DFT results

Formula	Space group	Theory	Magnetic moment [μB per atom]
Ba7Sr16MgFe16N32	#1	r2SCAN meta-GGA	0.00
KNiPO4	#33	r²SCAN+U	0.00
HfZr2GeO8	#121	HSE06 hybrid DFT	0.00
W35C37	P-6m2	r2SCAN meta-GGA	0.00
Al4AsP3	P63mc	r²SCAN+rVV10	0.00
Zr2TeO6	#14	r2SCAN meta-GGA	0.00
FeZr4Ru3Te4	#215	r²SCAN+rVV10	0.00
Mo16Ru19Ir18Zn27	#38	r2SCAN meta-GGA	0.00
KZr2Se4	#62	r²SCAN+rVV10	0.00
Li4Mn2TiSnO8	#91	r²SCAN+U	0.00
SrCa2Pb4S7	#139	r²SCAN+rVV10	0.00
CeZr5C4N2	#11	DFT (PBEsol)	0.00